First-principles data

RPBE ΔSCF on r2SCAN+rVV10 geometries run on (2×2) phase of fcc-site O on Ir(111) at 1/4 ML coverage, N atom (bonded to O, and to Ir of the surface) of intact adsorbed NO, θ = 0.98 nm⁻² finished: N 1s binding energy (referenced to the Fermi level, calibrated to one measured line) = 400.63 eV
r2SCAN ΔSCF on r2SCAN+rVV10 geometries run on low-cristobalite SiO2 (101) facet terminated by single silanols at 4.9/nm², N atom (in C16H41N4Nb; bonded to 2 C and Nb) of reacted Nb(NtBu)(NEt2)3 (turned into C16H41N4Nb (with H2 from the slab, on O)), θ = 0.61 nm⁻² (remark: its lab check passed, but had no case like this; other products may be lower) finished: N 1s binding energy (referenced to the vacuum level of the adsorbate-free surface, calibrated to one measured line) = 403.81 eV
r2SCAN ΔSCF on r2SCAN+rVV10 geometries run on 2×1-reconstructed Si(100) slab with both atoms of every dimer singly H-terminated, N atom (in C2H6N; bonded to 2 C, and to Si of the surface) of the adsorbed product of the step Si-H* + HfCp(NMe2)3 → Si-NMe2* + HfH(C5H5)(NMe2)2, θ = 0.85 nm⁻² (remark: the product may have lower forms) finished: N 1s binding energy (referenced to the vacuum level of the adsorbate-free surface, calibrated to one measured line) = 402.85 eV
r2SCAN ΔSCF on r2SCAN+rVV10 geometries run on β-Si3N4 (0001) facet functionalized with NH2 at 6.0/nm² and NH at 6.0/nm², N atom (in C7H14HfN3; bonded to 2 H, N and Hf; donating an H bond to N) of the adsorbed product of the step N-Hf(C5H5)(NMe2)2* + N2H4 → N-Hf(C5H5)(NMe2)(NHNH2)* + HNMe2 (earlier: HfCp(NMe2)3 binds at N-H and loses NMe2 as HNMe2), θ = 0.67 nm⁻² (remark: its lab check passed, but had no case like this; the product may have lower forms) finished: N 1s binding energy (referenced to the vacuum level of the adsorbate-free surface, calibrated to one measured line) = 404.65 eV, N 1s core-level shift with respect to the substrate line = 4.23 eV, N 1s core-level shift excluding final-state screening, relative to the same line of the substrate = 3.34 eV, final-state (screening) contribution to the N 1s binding energy shift from the substrate line = 0.89 eV
PBEsol ΔSCF on r2SCAN+rVV10 geometries run on (110) surface of molybdenum with a 2×1 superstructure of oxygen in threefold hollows at half-monolayer coverage, N atom (bonded to 2 N, and to 2 Mo of the surface) of intact adsorbed benzotriazole, θ = 0.89 nm⁻² (remark: its lab check passed, but had no case like this) finished: N 1s binding energy (referenced to the Fermi level, calibrated to one measured line) = 400.25 eV
PBEsol ΔSCF on r2SCAN geometries run on TiN(001)/m-ZrO2(010)/TiN(001) (+5.5 O/nm²), N atom (bonded to 5 Ti at 2.01 to 2.24 Å; in the electrode's outer plane) in a stack (remark: atoms' shifts narrowly missed their lab check; one small model of the interface) finished: N 1s binding energy relative to the Fermi level, calibrated to one measured line = 396.67 eV, N 1s CLS vs. mean BE inside the electrode = -0.73 eV, nitrogen 1s binding energy shift excluding final-state screening, measured from the average line inside the electrode = -0.70 eV, final-state (screening) contribution to the N 1s binding-energy shift, referenced to the electrode-interior average = -0.03 eV
PBEsol ΔSCF on r2SCAN+rVV10 geometries run on amorphous HfO2 with 6.7 OH per nm², N atom (in C11H24HfN3; bonded to H, 2 C and Hf; donating an H bond to O) of reacted HfCp(NMe2)3 (split into C9H17HfN2 (on O) and C2H7N (with H from the slab, with no bond to the surface)), coverage 0.84 per nm² (remark: its lab check passed, but had no case like this; one small patch, and a learned potential made the glass; other products may be lower) finished: N 1s binding energy (referenced to the vacuum level of the adsorbate-free surface, calibrated to one measured line) = 403.48 eV
r2SCAN ΔSCF on r2SCAN+rVV10 geometries run on Ru(0001) slab with an ordered (2×2) overlayer of O adatoms in threefold hcp positions (¼ monolayer), N atom (bonded to 2 C and Ti, and to Ru of the surface; one of 2 alike) of intact adsorbed Ti(NMe2)4, θ = 0.99 nm⁻² (remark: its lab check passed, but had no case like this) finished: N 1s binding energy (referenced to the Fermi level, calibrated to one measured line) = 398.03 eV
HSE06 ΔSCF on r2SCAN+rVV10 geometries run on amorphous Al2O3 with 7.2 OH per nm², N atom (bonded to H and 2 C, and to Al of the surface) of intact adsorbed HNEtMe, coverage 0.90 per nm² (remark: one small patch, and a learned potential made the glass; the surface is metastable, as it has a lower form) finished: N 1s binding energy (referenced to the vacuum level of the adsorbate-free surface, calibrated to one measured line) = 405.69 eV
PBEsol ΔSCF on r2SCAN+rVV10 geometries run on clean RuAl(110) surface, N atom (in N2; bonded to N, and to Ru of the surface) of reacted N2O (split into N2 (on Ru) and O (on Al and Ru)), θ = 1.00 nm⁻² (remark: its lab check passed, but had no case like this; other products may be lower) finished: N 1s binding energy (referenced to the Fermi level, calibrated to one measured line) = 400.32 eV
r2SCAN ΔSCF on r2SCAN+rVV10 geometries run on amorphous Si2N2O with 1.7 NH2, 3.4 OH and 3.4 NH per nm², surface N atom (bonded to 2 H and 2 Si; donating an H bond to N, donating an H bond to O; 2.1 Å below the adsorbate-free surface's top heavy atom) beside reacted hexafluoroacetylacetone (enol) (split into C5HF6O2 (with no bond to the surface) and H (on N)), θ = 0.85 nm⁻² (remark: its lab check passed, but had no case like this; one small patch, and a learned potential made the glass; the surface is metastable, as it has a lower form; other products may be lower) finished: N 1s binding energy (referenced to the vacuum level of the adsorbate-free surface, calibrated to one measured line) = 404.10 eV, N 1s core-level shift with respect to the substrate line = 1.90 eV, N 1s core-level shift excluding final-state screening, relative to the same line of the substrate = 1.45 eV, final-state (screening) contribution to the N 1s binding energy shift from the substrate line = 0.45 eV
RPBE ΔSCF on r2SCAN+rVV10 geometries run on clean Co(0001) surface, N atom (in C2H6N; bonded to 2 C, and to 2 Co of the surface) of the adsorbed product of the step SiMe3* → SiMe2* + Me* (earlier: SiMe3(NMe2) dissociates at its bond to NMe2), θ = 1.19 nm⁻² (remark: its lab check passed, but had no case like this; the product may have lower forms) finished: N 1s binding energy (referenced to the Fermi level, calibrated to one measured line) = 398.02 eV